compound; symmetry; method; remark; largest atomic magnetic moment [Bohr magnetons]; saturation magnetisation μ_0M_s [T]
Ca23Zr4VO32; Cmmm; r2SCAN0; the magnetic order is undecided; 2.39; 0.04